crystal  symmetry  method  result  measured
CaMn4Si5O15  P-1  r2SCAN+U shifted to the HSE06 gap  n(0) 1.70; high-frequency dielectric constant ε_∞ 2.89; index of refraction n for 589 nm light 1.72; optical anisotropy Δn in the long-wavelength limit 0.010; birefringence at 589 nm 0.011; Abbe no. 58  refractive index 1.731 (rhodonite, at 589 nm, middle principal value), size of the birefringence 0.013 (rhodonite, single crystal)
LiCoInF₆  P4₂nm  r2SCAN+U shifted to the HSE06 gap  n(0) 1.50; high-frequency dielectric constant ε_∞ 2.26; index of refraction n for 589 nm light 1.51; optical anisotropy Δn in the long-wavelength limit 0.028; birefringence at 589 nm 0.029; Abbe no. 68  -
KBaNbS₄  Pnma  r2SCAN+rVV10 shifted to the HSE06 gap  n(0) 2.28; high-frequency dielectric constant ε_∞ 5.20; index of refraction n for 589 nm light 2.45; optical anisotropy Δn in the long-wavelength limit 0.033; birefringence at 589 nm 0.067; Abbe no. 9.1  -
Pb(NH₃)₂F₂  C2/m  r2SCAN+rVV10 shifted to the HSE06 gap  n(0) 1.65; high-frequency dielectric constant ε_∞ 2.71; index of refraction n for 589 nm light 1.68; optical anisotropy Δn in the long-wavelength limit 0.095; birefringence at 589 nm 0.110; Abbe no. 32  -
Cs3MnI5  I4/mcm  r2SCAN+U+rVV10 shifted to the HSE06 gap  n(0) 1.83; high-frequency dielectric constant ε_∞ 3.35; index of refraction n for 589 nm light 1.88; optical anisotropy Δn in the long-wavelength limit 0.004; birefringence at 589 nm 0.005; Abbe no. 25  -
Ba2SrTeO6  C2/m  r2SCAN shifted to the HSE06 gap  n(0) 1.87; high-frequency dielectric constant ε_∞ 3.50; index of refraction n for 589 nm light 1.90; optical anisotropy Δn in the long-wavelength limit 0.013; birefringence at 589 nm 0.013; Abbe no. 47  -
Cu₂ZnO₃  Pmmn  r2SCAN shifted to the HSE06 gap  n(0) 2.39; high-frequency dielectric constant ε_∞ 5.72; index of refraction n for 589 nm light 2.55; optical anisotropy Δn in the long-wavelength limit 0.715; birefringence at 589 nm 0.932; Abbe no. 11  -
NiBrCl  Pmn2₁  r2SCAN+U+rVV10 shifted to the HSE06 gap  n(0) 2.01; high-frequency dielectric constant ε_∞ 4.03; index of refraction n for 589 nm light 2.07; optical anisotropy Δn in the long-wavelength limit 0.072; birefringence at 589 nm 0.081; Abbe no. 22  -
C₅H₉Cl₂N₃  P2₁/c  r2SCAN+rVV10 shifted to the HSE06 gap  n(0) 1.77; high-frequency dielectric constant ε_∞ 3.12; index of refraction n for 589 nm light 1.81; optical anisotropy Δn in the long-wavelength limit 0.248; birefringence at 589 nm 0.288; Abbe no. 23  -
Li3Sc3TcO8  R-3m  r2SCAN shifted to the HSE06 gap  n(0) 1.99; high-frequency dielectric constant ε_∞ 3.94; index of refraction n for 589 nm light 2.03; optical anisotropy Δn in the long-wavelength limit 0.172; birefringence at 589 nm 0.192; Abbe no. 30  -
C₁₀H₂₆Cl₂MgN₆O₈  P1̄  r2SCAN+rVV10 shifted to the HSE06 gap  n(0) 1.66; high-frequency dielectric constant ε_∞ 2.76; index of refraction n for 589 nm light 1.69; optical anisotropy Δn in the long-wavelength limit 0.285; birefringence at 589 nm 0.324; Abbe no. 28  -
CsYMnBr₆  P312  r2SCAN+U+rVV10 shifted to the HSE06 gap  n(0) 1.74; high-frequency dielectric constant ε_∞ 3.01; index of refraction n for 589 nm light 1.77; optical anisotropy Δn in the long-wavelength limit 0.011; birefringence at 589 nm 0.013; Abbe no. 30  -
KGeH₃  P2₁/m  r2SCAN shifted to the HSE06 gap  n(0) 1.93; high-frequency dielectric constant ε_∞ 3.71; index of refraction n for 589 nm light 2.03; optical anisotropy Δn in the long-wavelength limit 0.035; birefringence at 589 nm 0.062; Abbe no. 11  -
FrAt₂  C2/m  r2SCAN+rVV10 shifted to the HSE06 gap  n(0) 2.84; high-frequency dielectric constant ε_∞ 8.07; optical anisotropy Δn in the long-wavelength limit 2.418; birefringence at 589 nm 0.497; direct-transition absorption onset at α = 1 × 10⁴ cm⁻¹ 1.43 eV; theoretical absorption edge offset above E_g 0.07 eV  -
C₃₀H₁₈N₆O₄S₁₂  P1̄  r2SCAN+rVV10 shifted to the HSE06 gap  n(0) 2.05; high-frequency dielectric constant ε_∞ 4.22; index of refraction n for 589 nm light 2.51; optical anisotropy Δn in the long-wavelength limit 0.582; birefringence at 589 nm 1.326; direct-transition absorption onset at α = 1 × 10⁴ cm⁻¹ 2.10 eV  -
Tl₃IrF₇  Cm  r2SCAN+rVV10 shifted to the HSE06 gap  n(0) 1.91; high-frequency dielectric constant ε_∞ 3.66; index of refraction n for 589 nm light 2.02; optical anisotropy Δn in the long-wavelength limit 0.139; birefringence at 589 nm 0.537; direct-transition absorption onset at α = 1 × 10⁴ cm⁻¹ 1.62 eV  -